r²SCAN+rVV10 with HSE06 band edges gives a zirconium substitutional on yttrium (ZrY) in BaTe$_4$Y$_2$ in Pnma, orthorhombic (4c site (0.08, 0.25, 0.9), most favorable growth conditions for this defect) (remark: further charges may be stable) a formation energy in the +1 charge state with the Fermi level at the valence band maximum of -0.67 eV, a formation energy in the 0 charge state with the Fermi level at the valence band maximum of 0.43 eV and a formation energy in the -1 charge state with the Fermi level at the valence band maximum of 2.14 eV.